Computed values

H diffusion along the coincidence interface of Mo(110) with bcc Ta(110), matched at 9:8 surface cells, rotated by 19.5°, Ta strained by 1.1% and 1.1% / RPBE (remark: the same calculation in r2SCAN missed its lab check; an idealized interface; the defect probably lies lower away from the interface; an atom of the conductor has entered the other material) / Em of interstitial H along [-111] 0.29 eV / Em of interstitial H along [1-12] 0.29 eV